DFT results

hydroxylated monoclinic HfO₂(-111) surface (2.3 terminal OH/nm², 2.3 bridging OH/nm²), Cl atom (in Cl5W; bonded to W; Cl-W 2.28 Å; one of 2 alike) of reacted WCl6 (split into Cl5W (on Hf and O) and Cl (on Hf)), θ = 0.76 nm⁻²
functional: HSE06 ΔSCF on r2SCAN+rVV10 geometries
remark: not checked against measurements; other products may be lower; less sure, as electrons probably drifted into a level that the hole pulls down
core-level Cl 2p3/2 binding-energy shift (relative to Cl bonded to W in gaseous WCl6): -1.24 eV